{"compound": "SrMn2NAs", "space_group": "Cmcm", "method": "hybrid DFT (HSE06)", "remark": "doubtful: it relaxed to a cell whose proportions differ from the given one's by over 8%", "calculated smallest direct gap [eV]": 1.844, "hole effective mass (harmonic mean over directions) [m_e]": 0.465, "largest local spin magnetic moment μ_spin [Bohr magnetons]": 3.793}
{"compound": "α-SrSiO3", "system": "(001)-plane biaxial strain: +3.6%, cell clamped out of plane", "method": "AM05", "calculated smallest direct gap [eV]": 4.620}
{"compound": "Bi2Sn2O7", "space_group": "C2/m", "system": "P = 12 GPa", "method": "MS0", "calculated smallest direct gap [eV]": 1.904}
{"compound": "NaYPoTe", "space_group": "R-3m", "method": "hybrid DFT (HSE06)", "calculated smallest direct gap [eV]": 2.622}
{"compound": "LuAgSSe", "space_group": "R-3m", "method": "optB88-vdW", "calculated smallest direct gap [eV]": 1.443}
{"compound": "Rb2TlInO4", "space_group": "P2/m", "system": "+2% biaxial strain in the (010) plane, other dimensions held", "method": "DFT (r2SCAN)", "calculated smallest direct gap [eV]": 1.672}
{"compound": "In2TiO5", "space_group": "Cmcm", "method": "HISS", "calculated smallest direct gap [eV]": 5.398}
{"compound": "Al5P3Sb2", "space_group": "R3m", "system": "on the lattice of Ga5P3Sb2", "method": "hybrid DFT (HSE06)", "calculated smallest direct gap [eV]": 1.200}
{"compound": "ordered GeSe0.5Te0.5", "space_group": "R3m", "method": "DFT (LDA)", "calculated smallest direct gap [eV]": 0.948}
{"compound": "wurtzite ZnO", "space_group": "P6_3mc", "system": "+6.75% [0001]/[1-100] shear strain", "expt.": "unstrained ZnO (P63mc): band gap = 3.35 eV (300 K)", "method": "hybrid DFT (HSE06)", "calculated smallest direct gap [eV]": 2.437}
{"compound": "Ge6S5Te", "space_group": "C2/m", "method": "hybrid DFT (HSE06)", "calculated smallest direct gap [eV]": 0.296}
{"compound": "Cs2AuF", "space_group": "R-3m", "method": "DFT (r2SCAN)", "calculated smallest direct gap [eV]": 3.071}